We ran BEEF-vdW on InGa2P2As [I-4m2] and found that its orientationally averaged effective hole mass (harmonic average) is 0.101 mₑ, its GH is 39.04 GPa, its Young's modulus E in the Hill approximation is 97.14 GPa, its C11 is 122.6 GPa and its C12 is 21.18 GPa.